First-principles data

compound, symmetry, method, remark, result
HfY2P3, "P-3m1, no. 164", PET-OMAD-S (machine-learned potential), -, elastic constant C44 95.46 GPa; Poisson's ratio (Hill average) 0.232; longitudinal speed of sound in a polycrystal 5.628 km/s; transverse speed of sound in a polycrystal 3.326 km/s; elastic Debye temperature 403.0 K
Hf2WSn3, R-3m, PET-OMAD-S (machine-learned potential), -, elastic constant C44 62.84 GPa; Poisson's ratio (Hill average) 0.348; longitudinal speed of sound in a polycrystal 3.952 km/s; transverse speed of sound in a polycrystal 1.910 km/s; elastic Debye temperature 232.9 K
ZnSr2O2ClBr, "I4mm, no. 107", MACE-MPA-0 (machine-learned potential), -, elastic constant C44 20.12 GPa; Poisson's ratio (Hill average) 0.216; longitudinal speed of sound in a polycrystal 3.785 km/s; transverse speed of sound in a polycrystal 2.277 km/s; elastic Debye temperature 276.7 K
GaGd3O, "Pm-3m, no. 221", HSE12s, not the ground state, elastic constant C44 24.89 GPa; largest spin moment on one atom 7.184 μB; Poisson's ratio (Hill average) 0.344; longitudinal speed of sound in a polycrystal 3.727 km/s; transverse speed of sound in a polycrystal 1.815 km/s; elastic Debye temperature 217.0 K
Zn2Ba2Sb2O, "P63/mmc, no. 194", PET-OMAD-S (machine-learned potential), -, elastic constant C44 35.05 GPa; Poisson's ratio (Hill average) 0.261; longitudinal speed of sound in a polycrystal 3.668 km/s; transverse speed of sound in a polycrystal 2.085 km/s; elastic Debye temperature 234.0 K
SnLu2Se, "R-3m, no. 166", PET-OMat-S (machine-learned potential), -, elastic constant C44 49.82 GPa; Poisson's ratio (Hill average) 0.340; longitudinal speed of sound in a polycrystal 3.252 km/s; transverse speed of sound in a polycrystal 1.603 km/s; elastic Debye temperature 181.4 K
InScPbCa, "F-43m, no. 216", optB88-vdW, -, elastic constant C44 21.91 GPa; Poisson's ratio (Hill average) 0.394
AgCsC2, "P4/mmm, no. 123", SevenNet-l3i5 (machine-learned potential), -, elastic constant C44 3.64 GPa; Poisson's ratio (Hill average) 0.287
Cd2MgAs2, "P-3m1, no. 164", PBEsol, -, elastic constant C44 21.20 GPa; Poisson's ratio (Hill average) 0.333; longitudinal speed of sound in a polycrystal 3.849 km/s; transverse speed of sound in a polycrystal 1.925 km/s; elastic Debye temperature 230.0 K
Al6N2PAs3, "P3m1, no. 156", MACE-MPA-0 (machine-learned potential), -, elastic constant C44 32.69 GPa; Poisson's ratio (Hill average) 0.355; Vickers hardness (empirical estimate) 4.434 GPa; longitudinal speed of sound in a polycrystal 6.215 km/s; transverse speed of sound in a polycrystal 2.945 km/s; elastic Debye temperature 374.9 K
Na2CdSnO4, I-4, MACE-MPA-0 (machine-learned potential), -, elastic constant C44 31.36 GPa; Poisson's ratio (Hill average) 0.352; longitudinal speed of sound in a polycrystal 4.175 km/s; transverse speed of sound in a polycrystal 1.997 km/s; elastic Debye temperature 262.2 K
Ti2Ba3O7, "I4/mmm, no. 139", rigid-ion Morse (force field), -, elastic constant C44 42.98 GPa; Poisson's ratio (Hill average) 0.308; longitudinal speed of sound in a polycrystal 5.662 km/s; transverse speed of sound in a polycrystal 2.982 km/s; elastic Debye temperature 409.2 K
Ag2TeI6, "P-31m, no. 162", MACE-MPA-0+D3(BJ) (machine-learned potential), -, elastic constant C44 3.79 GPa; Poisson's ratio (Hill average) 0.307
PbGe2Si5, "R3m, no. 160", SevenNet-l3i5 (machine-learned potential), -, elastic constant C44 25.35 GPa; Poisson's ratio (Hill average) 0.304; longitudinal speed of sound in a polycrystal 4.853 km/s; transverse speed of sound in a polycrystal 2.573 km/s; elastic Debye temperature 297.3 K
BaSiTeO6, "P-6c2, no. 188", SevenNet-l3i5 (machine-learned potential), -, elastic constant C44 32.19 GPa; Poisson's ratio (Hill average) 0.297; longitudinal speed of sound in a polycrystal 5.745 km/s; transverse speed of sound in a polycrystal 3.089 km/s; elastic Debye temperature 422.0 K
CsCl-type AlPd, -, r2SCAN, -, elastic constant C44 92.31 GPa; Poisson's ratio (Hill average) 0.346; longitudinal speed of sound in a polycrystal 5.678 km/s; transverse speed of sound in a polycrystal 2.752 km/s; elastic Debye temperature 380.1 K
CuPtMg4, "I422, no. 97", PET-OMat-S (machine-learned potential), -, elastic constant C44 31.91 GPa; Poisson's ratio (Hill average) 0.317
Ga2ZnCuBa2, "P-6m2, no. 187", PET-OMAD-S (machine-learned potential), -, elastic constant C44 12.74 GPa; Poisson's ratio (Hill average) 0.348; longitudinal speed of sound in a polycrystal 3.166 km/s; transverse speed of sound in a polycrystal 1.528 km/s; elastic Debye temperature 170.8 K
Pd2Fe2Cr, "I4/mmm, no. 139", PET-OMat-S (machine-learned potential), -, elastic constant C44 86.43 GPa; Poisson's ratio (Hill average) 0.335; longitudinal speed of sound in a polycrystal 5.248 km/s; transverse speed of sound in a polycrystal 2.613 km/s; elastic Debye temperature 371.0 K
GaZn2Y3, "P4/mmm, no. 123", PET-OMat-S (machine-learned potential), -, elastic constant C44 47.16 GPa; Poisson's ratio (Hill average) 0.275; longitudinal speed of sound in a polycrystal 4.191 km/s; transverse speed of sound in a polycrystal 2.334 km/s; elastic Debye temperature 272.4 K
FeBaSeO6, "P312, no. 149", SevenNet-l3i5 (machine-learned potential), -, elastic constant C44 32.20 GPa; Poisson's ratio (Hill average) 0.326; longitudinal speed of sound in a polycrystal 5.287 km/s; transverse speed of sound in a polycrystal 2.686 km/s; elastic Debye temperature 366.1 K
Ga6AgBa, "P4/mmm, no. 123", PET-OMat-S (machine-learned potential), -, elastic constant C44 19.89 GPa; Poisson's ratio (Hill average) 0.317; longitudinal speed of sound in a polycrystal 3.449 km/s; transverse speed of sound in a polycrystal 1.787 km/s; elastic Debye temperature 212.5 K
B5N4P, "I-4m2, no. 119", SevenNet-l3i5 (machine-learned potential), doubtful: it relaxed to a cell whose proportions differ from the given one's by over 8%, elastic constant C44 217.9 GPa; Poisson's ratio (Hill average) 0.264; Vickers hardness (empirical estimate) 30.56 GPa; longitudinal speed of sound in a polycrystal 13.49 km/s; transverse speed of sound in a polycrystal 7.645 km/s; elastic Debye temperature 1338 K
Al3Cu3NbW, "P4mm, no. 99", PET-OMAD-S (machine-learned potential), -, elastic constant C44 80.44 GPa; Poisson's ratio (Hill average) 0.305; longitudinal speed of sound in a polycrystal 5.416 km/s; transverse speed of sound in a polycrystal 2.868 km/s; elastic Debye temperature 395.3 K
Hf2Sc2O5Se2, "I4/mmm, no. 139", MACE-MPA-0 (machine-learned potential), -, elastic constant C44 35.02 GPa; Poisson's ratio (Hill average) 0.335; longitudinal speed of sound in a polycrystal 5.565 km/s; transverse speed of sound in a polycrystal 2.773 km/s; elastic Debye temperature 365.9 K
Pd2PtZr, "P4/mmm, no. 123", MACE-MPA-0 (machine-learned potential), -, elastic constant C44 98.25 GPa; Poisson's ratio (Hill average) 0.307; longitudinal speed of sound in a polycrystal 5.135 km/s; transverse speed of sound in a polycrystal 2.710 km/s; elastic Debye temperature 354.5 K
RuTiLiSb, "F-43m, no. 216", PBEsol, -, elastic constant C44 90.64 GPa; Poisson's ratio (Hill average) 0.301; longitudinal speed of sound in a polycrystal 5.633 km/s; transverse speed of sound in a polycrystal 3.004 km/s; elastic Debye temperature 405.7 K
InAuNi2, "P4/mmm, no. 123", optPBE-vdW, -, elastic constant C44 76.06 GPa; Poisson's ratio (Hill average) 0.327; longitudinal speed of sound in a polycrystal 4.196 km/s; transverse speed of sound in a polycrystal 2.129 km/s; elastic Debye temperature 287.6 K
Al5CuTi, "P4/mmm, no. 123", PET-OMat-S (machine-learned potential), -, elastic constant C44 47.33 GPa; Poisson's ratio (Hill average) 0.302; longitudinal speed of sound in a polycrystal 6.446 km/s; transverse speed of sound in a polycrystal 3.435 km/s; elastic Debye temperature 453.4 K
ordered Zr1.5Ti0.5BiSb, "P3m1, no. 156", PET-OMat-S (machine-learned potential), -, elastic constant C44 71.63 GPa; Poisson's ratio (Hill average) 0.312; longitudinal speed of sound in a polycrystal 3.971 km/s; transverse speed of sound in a polycrystal 2.077 km/s; elastic Debye temperature 235.7 K
AgPtTi4, "P4/mmm, no. 123", EAM (force field), doubtful: it relaxed to a cell whose proportions differ from the given one's by over 8%, elastic constant C44 49.97 GPa; Poisson's ratio (Hill average) 0.373; longitudinal speed of sound in a polycrystal 4.335 km/s; transverse speed of sound in a polycrystal 1.951 km/s; elastic Debye temperature 253.4 K
BeNaAgSiSe4, I-4, PET-OMat-S (machine-learned potential), -, elastic constant C44 18.93 GPa; highest zone-centre vibration of the computed cell 473.0 cm⁻¹; Poisson's ratio (Hill average) 0.365; longitudinal speed of sound in a polycrystal 3.797 km/s; transverse speed of sound in a polycrystal 1.753 km/s; elastic Debye temperature 205.0 K